Simulation summary

| Crystal | Theory | Shortest distance to an Au atom at the most stable adsorption site [Å] | Perpendicular height over the clean surface's highest atom, in the most favorable site [Å] | Bader charge at the most stable site [e] | Magnitude of the adatom's Hirshfeld magnetic moment (spin only) at the lowest-energy site [μB] | E_hcp − E_fcc [eV] |
|---|---|---|---|---|---|---|
| a single Ga adatom on Au(111) | r²SCAN+rVV10 | 2.59 | 1.95 | 0.54 | 0.00 | 0.032 |